{"compound": "L12 TaRh3", "system": "Sr_Ta, sublattice concentration 1/8", "method": "r2SCAN+SOC", "electronic density of states near the Fermi level (within about 0.4 eV) [states/eV per atom]": 0.642}
{"compound": "tetragonal Sr2Mg5In3", "space_group": "P-4m2, No. 115", "system": "neutral In_Mg (site 1 of 4), cell size N_atoms = 30", "method": "HSE06", "electronic density of states near the Fermi level (within about 0.4 eV) [states/eV per atom]": 0.409}
{"compound": "MgLa2N2", "space_group": "I4/mmm", "system": "(110) surface, 10.6 Å film", "method": "HISS+SOC", "calculated bandgap energy [eV]": 0.00}
{"compound": "monoclinic CaLaAlS4", "space_group": "P21/m, No. 11", "method": "PBEsol", "formation energy per atom [eV per atom]": -1.78}
{"compound": "Y2Cu2O5", "space_group": "C2/m", "method": "r2SCAN", "separation of the closest pair of atoms [angstrom]": 1.872}
{"compound": "rhombohedral CsCrTe2", "space_group": "R-3m, No. 166", "system": "(11-20)-oriented surface, slab thickness = 8.3 Å", "method": "r2SCAN+rVV10", "magnetic moment [μB/atom]": 0.75}
{"compound": "tetragonal Y2Pt2Bi", "space_group": "P4/mbm, No. 127", "system": "(100)-oriented surface, slab thickness = 7.9 Å", "method": "AM05", "remark": "doubtful: it includes the strain energy of another functional's geometry", "E_surf [J m⁻²]": 1.37}
{"compound": "cubic Mg2AuAg", "space_group": "Fm-3m, No. 225", "method": "r2SCAN", "cell parameter a [angstrom]": 6.560}
{"compound": "tetragonal Ga3NP2", "space_group": "I-4m2, No. 119", "system": "(100)-oriented surface, slab thickness = 3.6 Å", "method": "r2SCAN", "fraction of incident light absorbed by the unsupported film at 589 nm [%]": 0.419, "fraction of incident light absorbed by the unsupported film at 193 nm [%]": 6.721}
{"compound": "CoIn", "space_group": "P6/mmm", "system": "(10-11) surface, 10.4 Å film", "method": "HISS", "calculated bandgap energy [eV]": 0.00}
{"compound": "tetragonal Ag4TeO5", "space_group": "I4/m, No. 87", "system": "(001)-oriented surface, slab thickness = 7.8 Å", "method": "HSE06", "E_vac − E_VBM [eV]": 6.43}
{"compound": "tetragonal SnCuCr4Se8", "space_group": "I-4m2, No. 119", "method": "HSE06", "largest atomic spin magnetic moment [Bohr magnetons]": 3.119}
{"compound": "cubic BaCaScTaO6", "space_group": "F-43m, No. 216", "method": "HLE16", "remark": "doubtful", "directionally averaged hole effective mass (harmonic mean) [m0]": 1.677}
{"compound": "monoclinic Hf7TiC8", "space_group": "C2/m, No. 12", "method": "PBEsol", "electronic density of states near the Fermi level (within about 0.4 eV) [states/eV per atom]": 0.151}
{"compound": "NaFeAlH6", "space_group": "P312", "system": "neutral Fe vacancy, 72-atom cell", "method": "PBEsol+DMFT", "remark": "doubtful: the result may have an error that comes from the set-up or the analysis", "maximum long-time d-shell magnetic moment in the paramagnetic phase [Bohr magnetons]": 0.028, "largest unscreened (instantaneous) d-shell local moment [Bohr magnetons]": 1.286}
{"compound": "Bi2Se3O10", "space_group": "C2/c", "system": "Pb substituting for Bi, 1 in 4", "method": "optB86b-vdW", "total spin magnetic moment of the cell [Bohr magnetons]": 1, "largest atomic spin magnetic moment [Bohr magnetons]": 0.244}
{"compound": "monoclinic Ge4SSe2Te", "space_group": "Pm, No. 6", "method": "rVV10", "remark": "without LO-TO splitting", "highest-frequency Γ mode without LO–TO splitting [cm^-1]": 273}
{"compound": "trigonal HfCo2NiSi5", "space_group": "P3m1, No. 156", "system": "Ga_Si (site 5 of 5), sublattice concentration 1/20", "method": "AM05", "remark": "doubtful: it includes the strain energy of another functional's geometry", "ΔE_sub [eV]": 0.37}
{"compound": "orthorhombic SrCaInN", "space_group": "Cmcm, No. 63", "method": "PBEsol", "electronic density of states near the Fermi level (within about 0.2 eV) [states/eV per atom]": 0.337}
{"compound": "monoclinic Mg2HfO4", "space_group": "C2/m, No. 12", "system": "(100)-oriented surface, slab thickness = 15.8 Å", "method": "r2SCAN", "E_vac − E_VBM [eV]": 6.58}
{"compound": "Ca3Pd2", "space_group": "R-3", "system": "Hf substituting for Ca (14-fold site), 1 in 18", "method": "TASK", "electronic density of states near the Fermi level (within about 0.4 eV) [states/eV per atom]": 0.387}
{"compound": "rhombohedral KICl2 (potassium dichloroiodate)", "space_group": "R-3m, No. 166", "system": "Te_I, sublattice concentration 1/7", "method": "r2SCAN+D3(BJ)-ATM", "total spin magnetic moment of the cell [Bohr magnetons]": 1, "largest atomic spin magnetic moment [Bohr magnetons]": 0.462}
{"compound": "trigonal CdZn7S6Te2", "space_group": "P3m1, No. 156", "system": "I_Te (site 1 of 2), 25% I doping", "method": "OFR2", "remark": "doubtful: the moment doesn't fit the electron count, so bands are partly filled on this k-mesh", "total spin magnetic moment of the cell [Bohr magnetons]": 0.778, "largest atomic spin magnetic moment [Bohr magnetons]": 0.198}
{"compound": "Sc2AgGa2", "space_group": "P4/mbm", "system": "neutral H interstitial, 30-atom cell", "method": "r2SCAN+D3(BJ)", "electronic density of states near the Fermi level (within about 0.4 eV) [states/eV per atom]": 0.531}
{"compound": "monoclinic Ir8Rh2Co", "space_group": "C2/m, No. 12", "system": "(100)-oriented surface, slab thickness = 13.2 Å", "method": "r2SCAN", "average distance from each atom to its closest neighbor [angstrom]": 2.624, "film thickness measured between the outermost atomic centers [angstrom]": 12.43, "separation of the closest pair of atoms [angstrom]": 2.564}
{"compound": "tetragonal V4Al5", "space_group": "I4/mmm, No. 139", "method": "PBEsol", "lowest optical phonon frequency at Γ (imaginary shown as negative) [cm^-1]": 167.2}
{"compound": "tetragonal Ti3FeIr2", "space_group": "P4/mmm, No. 123", "system": "(101)-oriented surface, slab thickness = 8.4 Å", "method": "HSE06", "remark": "doubtful: it includes the strain energy of another functional's geometry", "E_surf [J m⁻²]": 2.88}
{"compound": "weissbergite (thallium antimony sulfide)", "lab value": "smallest direct gap 1.69 eV (300 K, reflectivity)", "method": "LDA", "calculated minimum vertical band gap [eV]": 1.453}
{"compound": "trigonal Ti4V2C3N3", "space_group": "P3m1, No. 156", "method": "PET-MAD-S 1.6 (machine-learned potential)", "c44 [GPa]": 192.4, "polycrystalline Poisson's ratio ν (Hill average)": 0.225}
{"compound": "monoclinic CdMg2Zn2O5", "space_group": "C2, No. 5", "method": "r2SCAN", "directionally averaged hole effective mass (harmonic mean) [m0]": 0.952, "optical transition energy (median) [eV]": 8.377, "alloy formation enthalpy from the I-4 parent compounds CdZn4O5 and CdMg4O5 [meV/atom]": -4.715}
{"compound": "Sc4Ru2ZnGa", "space_group": "R-3m", "system": "(11-20) surface, 6.9 Å film", "method": "HSE06", "electronic density of states near the Fermi level (within about 0.2 eV) [states/eV per atom]": 0.521}
{"compound": "monoclinic Pt4Ni5", "space_group": "C2/m, No. 12", "system": "(110)-oriented surface, slab thickness = 13.3 Å", "method": "HSE06", "electronic density of states near the Fermi level (within about 0.2 eV) [states/eV per atom]": 0.280, "spin polarization near EF [%]": -20.47, "largest atomic spin magnetic moment [Bohr magnetons]": 1.396}